First-principles data

formula & symmetry & functional & magnetic moment per atom [Bohr magnetons per atom] \\
\hline
Cs$_{2}$PbClF$_{3}$ & I4mm & r2SCAN+rVV10 & 0.0 \\